Computed values

crystal	theory	remark	result
B diffusion along the Σ19 (116)[1-10] symmetric tilt grain boundary in bcc Mo	PBEsol	the same calculation in r2SCAN missed its lab check; may depend on the cell's width	activation energy including any defect formation (along [33-1]) 3.21 eV; activation energy in the easiest direction minus the bulk's 0.15 eV; activation energy in the easiest direction minus the bulk's, plus the segregation energy -3.25 eV
Ar diffusion along the Σ11 (113)[1-10] symmetric tilt grain boundary in fcc Rh	r²SCAN	this method missed its lab check	activation energy including any defect formation (along [1-10]) 2.48 eV; activation energy including any defect formation (along [33-2]) 2.97 eV; activation energy in the easiest direction minus the bulk's -0.24 eV; activation energy in the easiest direction minus the bulk's, plus the segregation energy -1.36 eV
hydrogen diffusion along the (11-21)[1-100] symmetric tilt grain boundary in hexagonal close-packed ruthenium	PBEsol	the same calculation in r2SCAN missed its lab check	activation energy including any defect formation (along [1-100]) 0.55 eV; activation energy including any defect formation (along [11-2-6]) 0.55 eV; activation energy in the easiest direction minus the bulk's -0.03 eV; activation energy in the easiest direction minus the bulk's, plus the segregation energy -0.02 eV